According to TASK, an As vacancy–F complex in the interface region of Al$_2$O$_3$ on the As-terminated (001) surface of GaAs (0.7 Å inside the GaAs from interface 1, where its top As-terminated (001) surface meets Al$_2$O$_3$) (remark: one site in one model; one charge is only metastable; its depth differs with its charge; the same calculation in HSE06 missed its lab check) has a defect transition level (+2/0) above E$_V$ of GaAs of -0.45 eV and a defect transition level (+1/0) above E$_V$ of GaAs of -1.29 eV.

According to HISS, an As vacancy near the interface of pseudomorphic In0.5Ga0.5P on GaAs(001) (4.9 Å into the GaAs from interface 1, at a site bonded to 4 Ga) (remark: one site in one model; the defect moves or rebonds away from this site; not converged with the cell's size; the same calculation in HSE06 missed its lab check) has a defect transition level (-1/-3) above E$_V$ of GaAs of 1.03 eV.